DFT results

[TPSS] K₂BaMoWO₈ (R3m) (remark: doubtful: it includes the strain energy of another functional's geometry): enthalpy of formation = -2.31 eV atom⁻¹
[PBEsol] lithium chromium molybdenum oxide (Li₃CrMo₂O₆) (C2/m) (remark: not the ground state; doubtful): enthalpy of formation = -1.95 eV atom⁻¹
[r2SCAN+D3(BJ)-ATM] yttrium silver selenide (YAgSe₂) (P4̄2₁m): enthalpy of formation = -1.45 eV atom⁻¹
[TPSS] AgCu2Al (P-6m2) (remark: doubtful: it includes the strain energy of another functional's geometry): enthalpy of formation = -0.03 eV atom⁻¹
[HSE06] Zr₃In₂Ga intermetallic (P4/mmm): enthalpy of formation = -0.48 eV atom⁻¹
[HSE06] Hf₃NbCN₂ (I4mm): enthalpy of formation = -1.20 eV atom⁻¹
[SCAN+rVV10] yttrium sulfofluoride (YSF) (P6₃mc): enthalpy of formation = -3.32 eV atom⁻¹
[WC] Hf₂N₂S (Immm) (remark: doubtful: it includes the strain energy of another functional's geometry): enthalpy of formation = -1.76 eV atom⁻¹
[PET-OMAD-S (machine-learned potential)] PtAl₃ intermetallic (Pm3̄m): enthalpy of formation = -0.48 eV atom⁻¹
[r2SCAN+D3(BJ)] Rb2LiTcO4 (I-4): enthalpy of formation = -1.79 eV atom⁻¹
[HSE06] InAl₃As₂SbP (Pm): enthalpy of formation = -0.45 eV atom⁻¹
[PBEsol] Gd2MnFe2 (Immm): enthalpy of formation = 0.03 eV atom⁻¹
[revTPSS] titanium tungsten nitride (Ti₃WN₂) (Imm2) (remark: doubtful: it includes the strain energy of another functional's geometry): enthalpy of formation = -1.05 eV atom⁻¹
[PBEsol] TaZrWMo intermetallic (P4mm): enthalpy of formation = 0.01 eV atom⁻¹
[PBEsol] Sc3RhIn2 (P4/mmm): enthalpy of formation = -0.66 eV atom⁻¹
[MACE-MPA-0 (machine-learned potential)] strontium lead oxide (Sr₆PbO₈) (Fm3̄m): enthalpy of formation = -2.55 eV atom⁻¹
[LDA] TiPt₆Pd intermetallic (P4/mmm) (remark: doubtful: it includes the strain energy of another functional's geometry): enthalpy of formation = -0.49 eV atom⁻¹
[HSE06] ScTaIr₂ intermetallic (Cmmm) (remark: doubtful: it includes the strain energy of another functional's geometry): enthalpy of formation = -0.89 eV atom⁻¹
[HSE06] tetragonal Heusler Rh₂FeSb: enthalpy of formation = -0.56 eV atom⁻¹
[vdW-DF-C09] scandium hafnium nitride (Sc₂HfN₃) (I4/mmm) (remark: doubtful: it includes the strain energy of another functional's geometry): enthalpy of formation = -2.45 eV atom⁻¹
[PBEsol] platinum zinc silver antimonide (PtZnAgSb) (F4̄3m): enthalpy of formation = 0.04 eV atom⁻¹
[r2SCAN+rVV10] Ge₃S₅Se (R3): enthalpy of formation = -0.33 eV atom⁻¹
[PBEsol] Al4As3Bi (Amm2): enthalpy of formation = -0.25 eV atom⁻¹
[LAK] calcium nickel gallium silicide (CaNi₂GaSi) (I4mm): enthalpy of formation = -0.45 eV atom⁻¹